First-principles data

[r2SCAN meta-GGA] lutetium niobium oxide (Lu2Nb2O7) [Fd-3m, No. 227]: λ at the reflectance dip = 510 nm, minimum reflectance of the dip = 12 %
[r²SCAN+rVV10] niobium disulphide [R-3m, No. 166]: λ at the reflectance dip = 420 nm, minimum reflectance of the dip = 16 %
[r2SCAN meta-GGA] La2PdAg intermetallic [P21/m, No. 11]: λ at the reflectance dip = 410 nm, minimum reflectance of the dip = 39 %
[r2SCAN meta-GGA] NbRu2Ir intermetallic [P4/mmm, No. 123]: λ at the reflectance dip = 740 nm, minimum reflectance of the dip = 57 %
[r²SCAN+rVV10] BaAg2SnTe4 [I222]: λ at the reflectance dip = 430 nm, minimum reflectance of the dip = 32 %
[r2SCAN meta-GGA] SrAg [Cmcm]: λ at the reflectance dip = 530 nm, minimum reflectance of the dip = 58 %
[r2SCAN meta-GGA] Ti6CTe [R-3m, No. 166]: λ at the reflectance dip = 720 nm, minimum reflectance of the dip = 53 %
[r2SCAN meta-GGA] ScTiCoRh [P4mm]: λ at the reflectance dip = 620 nm, minimum reflectance of the dip = 46 %
[r²SCAN+rVV10] calcium tin antimonide (CaSnSb) [P4/nmm, No. 129]: λ at the reflectance dip = 400 nm, minimum reflectance of the dip = 37 %
[r2SCAN meta-GGA] ThSi2-type barium digermanide: λ at the reflectance dip = 520 nm, minimum reflectance of the dip = 33 %
[r2SCAN meta-GGA] YbPdAl intermetallic [Pnma, No. 62]: λ at the reflectance dip = 480 nm, minimum reflectance of the dip = 56 %
[r2SCAN meta-GGA] CaMgIn intermetallic [I4/mmm, No. 139]: λ at the reflectance dip = 620 nm, minimum reflectance of the dip = 56 %
[r2SCAN meta-GGA] IrPtGa4 intermetallic [I41/amd, No. 141]: λ at the reflectance dip = 430 nm, minimum reflectance of the dip = 39 %
[r2SCAN meta-GGA] Ca2HfTiP4 [P2/m]: λ at the reflectance dip = 470 nm, minimum reflectance of the dip = 31 %
[r2SCAN meta-GGA] FeZn3 intermetallic [P63/mmc, No. 194]: λ at the reflectance dip = 430 nm, minimum reflectance of the dip = 50 %
[r2SCAN meta-GGA] Mg5Zr intermetallic [C2/m, No. 12]: λ at the reflectance dip = 610 nm, minimum reflectance of the dip = 65 %
[r2SCAN meta-GGA] titanium cobalt boride (Ti2CoB2) [Cmmm, No. 65]: λ at the reflectance dip = 660 nm, minimum reflectance of the dip = 47 %
[r2SCAN meta-GGA] ScTiSi [P-62m]: λ at the reflectance dip = 580 nm, minimum reflectance of the dip = 45 %
[r2SCAN meta-GGA] MgPtCuZn [I-4m2]: λ at the reflectance dip = 460 nm, minimum reflectance of the dip = 42 %
[r2SCAN meta-GGA] low-temperature phase manganese bismuth: λ at the reflectance dip = 600 nm, minimum reflectance of the dip = 47 %
[r2SCAN meta-GGA] Ba3Pd2Ag2Zn4 intermetallic [P-3m1, No. 164]: λ at the reflectance dip = 400 nm, minimum reflectance of the dip = 48 %
[r2SCAN meta-GGA] BaMg2Tl2 [I4/mmm]: λ at the reflectance dip = 400 nm, minimum reflectance of the dip = 43 %
[r2SCAN meta-GGA] LaPt intermetallic [Pnma, No. 62]: λ at the reflectance dip = 660 nm, minimum reflectance of the dip = 39 %
[r2SCAN meta-GGA] scandium zirconium phosphide (Sc2ZrP3) [Pnma, No. 62]: λ at the reflectance dip = 700 nm, minimum reflectance of the dip = 33 %
[r2SCAN meta-GGA] CaAg4Zn2Al intermetallic [R-3m, No. 166]: λ at the reflectance dip = 460 nm, minimum reflectance of the dip = 64 %
[r2SCAN meta-GGA] Ag3Sn intermetallic [Pm-3m, No. 221]: λ at the reflectance dip = 510 nm, minimum reflectance of the dip = 54 %
[r2SCAN meta-GGA] Mg4ZnSn3 intermetallic [P4/mmm, No. 123]: λ at the reflectance dip = 570 nm, minimum reflectance of the dip = 75 %
[r2SCAN meta-GGA] La8Ir3Au3N [R-3m]: λ at the reflectance dip = 510 nm, minimum reflectance of the dip = 30 %
[r2SCAN meta-GGA] YZrRh [P-62m]: λ at the reflectance dip = 550 nm, minimum reflectance of the dip = 41 %
[r²SCAN+rVV10] strontium silver bismuth antimonide (SrAg2BiSb) [P4/nmm, No. 129]: λ at the reflectance dip = 690 nm, minimum reflectance of the dip = 34 %
[r2SCAN meta-GGA] HfIrZn intermetallic [Cmcm, No. 63]: λ at the reflectance dip = 410 nm, minimum reflectance of the dip = 39 %
[r2SCAN meta-GGA] anti-ThCr2Si2-type BiHo2O2: λ at the reflectance dip = 500 nm, minimum reflectance of the dip = 9 %